r2SCAN+rVV10 gives a surface Hf atom (bonded to 4 O, and to O of the adsorbate; 0.8 Å below the adsorbate-free surface's top heavy atom) beside intact adsorbed MoO2Cl2 on bare monoclinic HfO2(001) (coverage 0.95 per nm²) (remark: the surface is metastable, as it has a lower form; partly dissociated, with a bond stretched by over 18%; at best metastable, as a reacted form is lower; a bond of the surface opens) a length of the shortest hafnium–oxygen bond of 1.91 Å, a longest Hf–O bond length of 2.20 Å and a r(Hf_surf–O_ads) of 2.03 Å.

DFT (r2SCAN) gives Sc replacing Mo at a stacking fault with (110) fault plane in MoSi2 (molybdenum silicide) (space group I4/mmm) (displacement vector 1/4[1-11]) a scandium Bader net charge at the nearest site to the fault plane of 1.29 e, a nearest-neighbour distance of Sc at the site closest to the fault plane of 2.577 Å, a Q_Bader(Sc), far from the fault of 1.31 e, a nearest-neighbor distance of Sc far from the fault of 2.618 Å and a defect relaxation volume away from the fault, in the bulk-like region of 6.8 Å³.

HSE06 ΔSCF on r2SCAN+rVV10 geometries gives an O atom (in CH3O; bonded to C, and to Si of the surface) of reacted SiPh(OMe)3 (split into C8H11O2Si (on O) and CH3O (on Si)) on dried amorphous SiO2, with strained, exposed Si and 1.4 free OH per nm² (coverage 0.69 per nm²) (remark: not checked against measurements; one small patch, and a learned potential made the glass; the surface is metastable, as it has a lower form; other products may be lower) a core-level O 1s binding-energy shift (relative to O bonded to C and Si in gaseous SiPh(OMe)3) of -0.32 eV.

r2SCAN+rVV10//rev-vdW-DF2 gives Ta(HF)NF2* on the N-terminated ε-TaN(10-11) surface (remark: the same calculation in rev-vdW-DF2 missed its lab check; some starts fell apart, so it may be short-lived) a formation energy ΔE_f with respect to solid tantalum and gaseous HF, NH3 and H2 of -6.16 eV.

PBEsol ΔSCF on r2SCAN+rVV10 geometries predicts that a Cl atom (in ClMoO2; bonded to Mo) of the adsorbed product of the step N-H* + MoO2Cl2 → N-MoO2Cl* + HCl on GaN(10-10) with 1 ML of NH2 on Ga and 1 ML of H on N (1 ML = one per top-layer atom of that element) (1.01 nm⁻² coverage) (remark: its lab check passed, but had no case like this; the product may have lower forms) has a Cl 2p3/2 BE (vs. E_vac of the adsorbate-free surface, one-point calibration to experiment) of 202.55 eV.

DFT (r2SCAN) gives a H–C defect pair (H_i–C_Ge) in α-Ge (spin magnetic moments of 1 and 0 μB in charge states 0 and -1, respectively, metastable in charge state -1) a ΔQ (0/-1) of 3.24 amu^½ Å and a maximum atomic displacement between charge states 0 and -1 of 0.27 Å.

RPBE predicts that Sb substituting for Cu at the Σ5 (310)[001] symmetric tilt grain boundary in fcc Cu (one Sb atom per 0.20 nm² of boundary, pulled along its normal at 0 K with the lateral lattice held, 40-site bicrystal 3.6 Å across at its narrowest with boundaries 12 Å apart, strain counted from the clean bicrystal's length, tension positive) has a normal stress σ at a strain of 18% of 11.4 GPa.

PBEsol on r2SCAN geometries gives Zn substituted at the Ta position in non-crystalline Ta50Si20N30 (sample mean, one value per site) (remark: not checked against measurements; a learned potential made the glass; only 2 sites gave a value; sites were chosen for an easy hop of the host's atom) a migration barrier into a neighboring Ta vacancy of 0.60 eV and a Q − Q_self for the vacancy hop, with Ta as the self-diffusing atom (barrier difference less binding) of -1.48 eV.

PBE0-D3(BJ)/SMD//B3LYP-D4 gives the aqueous cleavage of the Ga-O bond of Ga(OH)F(H2O)-OGa(OH)2(H2O) (a cluster model of Ga2O3) by water (3 further explicit waters, in pure water, hydrolysis) (remark: this method missed its lab check; the change with temperature is unreliable; the metal has fewer neighbors than in many solids, so may react far more easily than its film; the metal may hold too few waters; ωB97M-V's barriers on metals are below measured ones; forms with a further bridge, which can be much lower, were left out) a log₁₀(k_TST/s⁻¹) per bond (pure H₂O, 80 °C) of 8.1 and a log₁₀(k_TST/s⁻¹) per bond (pure H₂O, 160 °C) of 7.9.

binary-encounter-Bethe (BEB) theory on Hartree-Fock orbitals with an ωB97M-V threshold gives gaseous Ir(dmae)2 (name: bis(2-dimethylaminoethoxo)iridium) (remark: not checked against measurements; its ionization threshold is unsure; Hartree-Fock's electronic state may differ from DFT's) a Maxwellian electron-impact ionization rate coefficient at T_e = 2 eV of 1.5e-15 m³/s, a Maxwellian electron-impact ionization rate coefficient at T_e = 3 eV of 8.5e-15 m³/s, a Maxwellian electron-impact ionization rate coefficient at T_e = 5 eV of 4.7e-14 m³/s and a Maxwellian electron-impact ionization rate coefficient at T_e = 10 eV of 2.3e-13 m³/s.

DFT (r2SCAN) gives the (001) surface of In (space group I4/mmm) (body-centred tetragonal structure, 17.7 Å slab, relaxed in the 1×1 cell, cut between atomic planes 2.52 Å apart, for the In atom 2.47 Å below the outermost atom) (remark: in r2SCAN the structure is unstable, or nearly so, even before it's strained) an atomic displacement along the outward surface normal from the bulk-truncated position of -0.04 Å, a lateral atomic relaxation from the bulk-truncated position of 0.00 Å, a q_Bader of -0.06 e and a shortest In-In interatomic distance of 3.227 Å.

DFT (r2SCAN) predicts that Sn-doped m-HfO2 (space group P21/c), 6.25 cat.% Sn, with uncompensated O vacancies at 3.12% of O sites (stress-free, Hf30Sn2O62 SQS supercell, one configuration) (remark: not checked against measurements) has a ΔE vs. Pca2_1 of -40.7 meV per formula unit.

r2SCAN+rVV10 gives a single Ir adatom on Mo(110), with half a layer of O in threefold hollows (2×1) (remark: this method missed its lab check on barriers; the adatom is metastable, as it's lower once it enters or rearranges the surface) an activation energy for adatom hopping along the easiest direction of 1.077 eV and a hopping diffusion barrier along the second easiest direction of 1.673 eV.

r2SCAN+rVV10//rev-vdW-DF2 predicts that *CH3 + *O → *CH2 + *OH on Ru(10-15) (remark: the same calculation in rev-vdW-DF2 missed its lab check) has an activation barrier from reactants adsorbed at infinite separation of 1.52 eV.

rev-vdW-DF2//r2SCAN+rVV10 gives the removal of one surface atom as Al(g) on initially bare Al(111), after adsorbing 7.3 O per nm² (0.83 nm² cell) (remark: not checked against measurements; an upper bound) a lowest-energy removal cost among the sites examined, any ligands taken off the surface of 4.21 eV.

HISS gives a Ru-on-Al substitution (Ru_Al) in wurtzite AlN (space group P63mc) (spin state with total moment 0 μB for defect charge +1 and 1 μB for defect charge 0) (remark: from an extrapolated curve; such barriers missed their lab check, and real ones can be far lower) a classical barrier for electron capture at charge state +1 (configuration-coordinate diagram) of 2.20 eV.

CCSD(T)//ωB97M-V gives the gas-phase reaction HfCl3(OiPr) → HfHCl3 + Me2CO (remark: not checked against measurements; the saddle lies below the separated products) a ΔH‡_298K for a single step of 201.5 kJ/mol.

scalar-relativistic MP2 predicts that the Fe–Sr pair (neutral atoms, isolated) (state: lowest found, energy reference: free atoms) (remark: not checked against measurements; less sure, as one determinant describes the pair poorly; far from CCSD(T), as second order isn't enough) has a pair interaction energy at an interatomic distance of 1.6 Å of 3.983 eV and a pair interaction energy at an interatomic distance of 1.8 Å of 1.482 eV.

HISS gives oxygen vacancy near the a-HfO2/a-InGaZn4O7 interface (distance to interface 1 = 0.2 Å, in a-HfO2, nearest neighbors 2 × Hf, 1 × Zn) (remark: one site in one model; shallow levels aren't counted; the defect moves or rebonds away from this site; a lower structure may be missing) a charge state stable throughout the band gap of amorphous InGaZn4O7 of 2 e.

HSE06 on r2SCAN+rVV10 geometries predicts that perovskite NaTaO3 ((001) film at -1% biaxial strain, space group Pnma) (remark: not checked against measurements) has a calculated VBM–CBM gap of 4.25 eV.

transition-state theory on optB88-vdW//r2SCAN+rVV10 gives bis(ethylcyclopentadienyl)ruthenium adsorbed on a full inhibitor layer of butanethiol (bound by BuSH + OH* → C4H9S* + H2O; 5.6 per nm²), less one molecule per cell, on native copper oxide modeled as Cu2O(100) with 5.6 bridging OH nm⁻² (simulation cell cross-section 1.43 nm²) (remark: not checked against measurements; with estimated vibrations) a molecular desorption activation energy from the local Arrhenius slope at 250 °C of 0.84 eV, a log10 of the molecular desorption rate constant in s⁻¹ at 150 °C of 8.3, a log10 of the molecular desorption rate constant in s⁻¹ at 250 °C of 10.2 and a log10 of the molecular desorption rate constant in s⁻¹ at 350 °C of 11.5.

DFT (r2SCAN) gives Rh on Si's site in diamond cubic Si (space group Fd-3m) (in its lowest form at each charge) a relaxation volume for q = +1, E_F at the VBM of -3.1 Å³, a charge-state +1 relaxation volume, Fermi level pinned to the conduction band edge of -5.9 Å³, a dΔE_f/dε for (001) in-plane biaxial strain (positive in tension), q = +1, ε_F = 0 at the VBM of 24 meV/% and a formation energy change per unit tensile strain under [110] uniaxial stress, q = +1, E_F at the valence band maximum of 11 meV/%.

hybrid DFT (HSE06) gives an O dangling bond (backed by one Si) with added H near the interface of SiO2 on Si(001) (model 4) (3.1 Å into the amorphous SiO2 from interface 2) (remark: one site in one model; a lower structure may be missing; this method missed its lab check) a passivation energy relative to H2 molecules (negative if exothermic) with the Fermi level at Si midgap of -1.72 eV.

r2SCAN+rVV10 predicts that a surface Ru atom (bonded to 6 Al and 4 Ru, and to Cl of the adsorbate; 0.1 Å above the adsorbate-free surface's top heavy atom; one of 4 alike) beside intact adsorbed Si2Cl6 on bare (110) face of RuAl (1.00 nm⁻² coverage) (remark: at best metastable, as a reacted form is lower) has a length of the shortest ruthenium–aluminum bond of 2.57 Å, a longest Ru–Al bond length of 2.63 Å, a shortest Ru–Ru bond length of 2.97 Å, a maximum Ru–Ru bond length of 3.04 Å and a r(Ru_surf–Cl_ads) of 2.56 Å.

DFT (r2SCAN) gives an H atom (neighbours In at 1.82 Å (which has 5 O), In at 1.97 Å (4 O); nearest O at 2.63 and 2.90 Å) at an O vacancy holding two H (charge 0; as two H on metals; the missing O was bonded to 4 In; nearest metals In at 1.9 Å, In at 2.2 Å, In at 2.4 Å, In at 2.4 Å and Ga at 3.4 Å) in amorphous mixed oxide of indium, gallium and zinc in the atomic proportions 3:1:2 (remark: such values missed their lab check, which had only other elements; a learned potential made the glass) a NQCC C_Q for ²H of 0.066 MHz and a η_Q of 0.10.

transition-state theory on r2SCAN+rVV10 predicts that the reaction Si-N + H2S → Si-SH + H-N of one molecule with one Si-N bond in hydrogenated amorphous silicon carbonitride (a-SiCN:H, 39 at.% H, Si36N22C28H54 cell) (one reaction site selected for a low transition state, bond length 1.71 Å, 4 N on the attacked Si, 1 H and 2 Si on the leaving N, angles to that bond at N of 112° and 127°) (remark: not checked against measurements; the glass is a bond-switching model; rough, as the saddle's unstable mode wasn't resolved; the attacked bond doesn't fully break; a higher saddle may lie on the way; the product is barely a minimum; no tunnelling or back reaction) has a base-10 logarithm of the ZPE-inclusive rate prefactor in s⁻¹ at 900 °C of 10.8.

DD-RSH-CAM gives a H-on-N substitution (H_N) in YAl3N4 (yttrium aluminum nitride) (space group Cm) (ordered alloy, lattice site 2a, coordination shell Al ×2, Y ×2 at avg. 1.99 Å) a ZPL energy for hole capture by the +1 charge state of 2.46 eV, a relaxation energy E_rel (hole capture, initial charge +1) of 1.01 eV, a mean phonon energy of the q → q + 1 hole-capture transition with q = +1 of 68 meV, a lower bound on the Huang–Rhys factor S for hole capture in charge state +1 of 14.9, a classical hole capture barrier from the configuration coordinate diagram (initial charge +1) of 0.52 eV and a luminescence peak if a centre of charge +1 captures a hole radiatively of 1.45 eV.

RPBE//rev-vdW-DF2 gives the bond scission of adsorbed CH2C(O)CHC(CH2)O that gives CH2C(O)CHC(CH)O* and H* on cobalt (0001) an energy barrier for the surface reaction from the adsorbed initial state of 0.91 eV.

DFT (r2SCAN) gives an O atom (bonded to 4 In; 3.49 Å from the defect) at interstitial H (charge -1; as H on metal; nearest metals Zn at 1.6 Å, In at 2.1 Å, In at 3.1 Å, In at 3.6 Å and Zn at 3.6 Å) in a-In-Zn-O (cation ratio In:Zn = 2:1) (remark: such values missed their lab check; a learned potential made the glass; usually not the lowest form at this charge; the sign means little, as η is near 1) a ¹⁷O quadrupolar coupling constant C_Q of 2.11 MHz and a η_Q of 0.97.

r2SCAN+rVV10 predicts that the reaction [C5H7O2]* + MoO2Cl2 → Cl* + [C5H7O2]MoO2Cl* at a full inhibitor layer of acetylacetone (enol) (bound by Hacac + OH* → C5H7O2* + H2O; 3.6 per nm²), less one molecule per cell, on non-crystalline Al2O3 with 7.2 surface OH groups per square nanometer (simulation cell cross-section 1.11 nm²) (remark: not checked against measurements; a surface atom is drawn up, over an unknown barrier; from a constrained structure, not a true saddle; one patch of a glass that a learned potential made; the slab has a lower form; the top may be a constrained point on the way into the layer) has an energy of the transition state with respect to the separated reactants of 0.03 eV and an activation barrier relative to the adsorbed state of 0.43 eV.

ωB97M-V/SMD//B3LYP-D4 predicts that the aqueous cleavage of the Si-O bond of Si(CH3)3-OSiH3 (a cluster model of a low-k organosilicate) by NH3 (3 further explicit waters, etchant at 1 mol/L, associative path) (remark: this method missed its lab check; the change with temperature is unreliable) has a Gibbs free energy of activation ΔG‡ at 80 °C for the greatest climb from the reactants or any previously reached minimum of 122.8 kJ/mol and a log10 of the Eyring rate constant per bond (s⁻¹) at 80 °C and 1 M etchant of -5.3.

r2SCAN+rVV10 predicts that a free-standing (110) film of 4 cation layers cut from rutile (P42/mnm) GeO2 (2×1 cell, with 5 H2O taken up on each face per 36 Å² cell) (remark: the same calculation in HSE06 missed its lab check; some molecules are loosely bound and turn easily; sensitive to the arrangement of H; the k-mesh can miss a band edge) has an ionisation energy from the bulk band edge (mean of both faces) of 5.54 eV.